| Compound | Symmetry | Case | Method | Remark | Theoretical band-gap energy [eV] | expt. |
|---|---|---|---|---|---|---|
| KHg2AlS4 | I222 | P = 1.5 GPa | HSE06 | - | 2.48 | - |
| PbCdSnS3 | P3m1 | +1.5% biaxial strain in the (0001) plane, other dimensions held | HISS | - | 1.24 | - |
| LaSc3 | Cmmm | - | LDA | - | 0.00 | - |
| Cu5Al3 | Cmmm | on the lattice of Ag5Al3 | HSE06 | - | 0.00 | - |
| CaAl2Te4 | I422 | with the lattice vectors of SrAl2Te4 | HSE06 | - | 2.10 | - |
| TaRhCo | P63/mmc | - | PBEsol | - | 0.00 | - |
| CdZn6S7 | R3m | - | PBE0 | - | 3.42 | - |
| La2Mn2O3S2 | I4/mmm | on the lattice of La2Fe2O3S2 | r²SCAN+rVV10 | doubtful: the gap is so narrow that the bands may be crossed or inverted | 0.13 | - |
| Ti3WCo2 | P4/mmm | - | HISS | - | 0.00 | - |
| Na3PO4 | I-42m | - | LDA | - | 3.94 | - |
| InN | - | sheared by +3% between the [1-100] and [0001] axes | HSE12s | - | 0.76 | unstrained InN (P63mc): band gap = 0.7 eV (approximate) |
| Hf2CSn MAX phase | P63/mmc | sheared by +2.25% between the [1-100] and [0001] axes | HSE06 | - | 0.00 | - |